Calculated properties

[r2SCAN+U] Co2O3 in C2/m: bulk modulus = 145 GPa
[r2SCAN+rVV10] WSe3 in P2: volume = 24.1 Å³/atom
[r2SCAN+rVV10] BaCl2(101) slab in I4_1/amd: ionization energy = 7.51 eV
[r²SCAN] Sr2InAlO5 in P-1: volume = 14.1 Å³/atom
[r2SCAN+rVV10] Nb2SiO7 in C2: volume = 12.2 Å³/atom
[r²SCAN] CeMgScN3 in Imm2: volume = 13.0 Å³/atom
[r²SCAN] W9Si in P4/mmm: energy of formation = 0.06 eV/atom
[r2SCAN+rVV10] CuSn2Bi3 in P4bm: density = 9.42 g/cm³, energy above competing phases = 103 meV/atom, cohesive energy = 3.02 eV/atom, states at Fermi level = 0.45 per eV per atom